DFT results

## PdCuHf2 in No. 99, 1/1 superlattice
LDA (VWN) results
density of states within about 0.4 eV of the Fermi level: 0.539 states/eV per atom

## Sn3Ni2 in No. 164
PET-OMat-S (machine-learned potential) results
bulk modulus: 79 GPa

## D03 W3Ta
PBEsol results
density of states within about 0.4 eV of the Fermi level: 0.404 states/eV per atom

## Na2SrSeS in P3m1, 1 + 1 superlattice
SOGGA results
formation energy: -1.40 eV per atom

## NiSc in No. 221
PBEsol+DMFT results
largest lasting moment of a d shell in the paramagnet: 0.058 μB
largest instantaneous moment of a d shell: 1.006 μB
mass enhancement of the quasiparticles: 1.150

## Al6TiZr in No. 107, 1/1 superlattice
PET-OMat-S (machine-learned potential) results
formation energy: -0.43 eV per atom

## Lu3AlO in Pm-3m
r2SCAN-L results
density of states within about 0.4 eV of the Fermi level: 0.642 states/eV per atom

## Ir5WTi3Ta3 in No. 65, 2/2 superlattice
SevenNet-0 (machine-learned potential) results
remark: doubtful: it relaxed to a cell whose proportions differ from the given one's by over 8%
volume: 15.9 Å³ per atom